An O atom (in a molecule with no bond to the surface; bonded to C; accepting 2 H bonds from O) of intact adsorbed acetic acid on α-quartz SiO₂(0001) with a geminal silanol density of 9.7 nm⁻² (coverage = 0.70/nm2) was studied in r2SCAN ΔSCF on r2SCAN+rVV10 geometries (remark: its lab check passed, but had no case like this), where its core-level O 1s binding energy (from the vacuum level of the adsorbate-free surface, calibrated to one measured line) equals 538.61 eV, its core-level O 1s binding-energy shift (relative to the substrate's own line) equals 0.61 eV, its initial-state part of the O 1s shift (relative to the substrate's own line) equals 0.46 eV and its final-state (screening) part of the O 1s shift (relative to the substrate's own line) equals 0.15 eV.

A surface O atom (bonded to 3 Hf, and to Hf of the adsorbate; 1.1 Å below the adsorbate-free surface's top heavy atom) beside the adsorbed product of the step O-Hf(C5H5)(NMe2)2* + O → O-Hf(C5H5)(NMe2)(NMeCH2)* + OH (earlier: HfCp(NMe2)3 binds at O-H and loses NMe2 as HNMe2) on hydroxylated (1̄11) surface of monoclinic HfO₂ with 2.3 terminal and 2.3 bridging OH groups per nm² (coverage = 0.76/nm2) was studied in PBEsol ΔSCF on r2SCAN+rVV10 geometries (remark: its lab check passed, but had no case like this; the product may have lower forms), where its core-level O 1s binding energy (from the vacuum level of the adsorbate-free surface, calibrated to one measured line) equals 535.23 eV and its core-level O 1s binding-energy shift (relative to the substrate's own line) equals -0.12 eV.

Within HSE06 ΔSCF on r2SCAN+rVV10 geometries, a surface O atom (bonded to Zr, and to Zr of the adsorbate; 0.6 Å above the adsorbate-free surface's top heavy atom) beside the adsorbed product of the step O-H* + O-Zr(NMe2)3* → (O)2Zr(NMe2)2* + HNMe2 (earlier: Zr(NMe2)4 binds at O-H and loses NMe2 as HNMe2) on (1̄11)-oriented monoclinic ZrO₂ after surface hydroxylation (4.5 × 10¹⁴ OH/cm² in bridging sites) (coverage = 0.75/nm2) (remark: its lab check passed, but had no case like this; the product may have lower forms) is found to have a core-level O 1s binding energy (from the vacuum level of the adsorbate-free surface, calibrated to one measured line) of 533.57 eV and a core-level O 1s binding-energy shift (relative to the substrate's own line) of -1.07 eV.

Within r2SCAN ΔSCF on r2SCAN+rVV10 geometries, a surface O atom (bonded to H and 2 Al, and to Hf of the adsorbate; donating 2 H bonds to O; level with the adsorbate-free surface's top heavy atom; one of 2 alike) beside the adsorbed product of the step O-H* + Hf(NEtMe)4 → O-Hf(NEtMe)3* + HNEtMe on hydroxylated (0001) surface of α-Al₂O₃ with a bridging OH density of 15.3 nm⁻² (coverage = 0.73/nm2) (remark: its lab check passed, but had no case like this; the product may have lower forms) is found to have a core-level O 1s binding energy (from the vacuum level of the adsorbate-free surface, calibrated to one measured line) of 535.71 eV, a core-level O 1s binding-energy shift (relative to the substrate's own line) of 1.47 eV, an initial-state part of the O 1s shift (relative to the substrate's own line) of 1.06 eV and a final-state (screening) part of the O 1s shift (relative to the substrate's own line) of 0.41 eV.